With DFT-r2SCAN, we obtain for LiYbAs (P63/mmc) a total magnetic moment per atom of 0.00 μB/atom.

With DFT-r2SCAN, we obtain for CeNiP (P63/mmc) a total magnetic moment per atom of 0.34 μB/atom.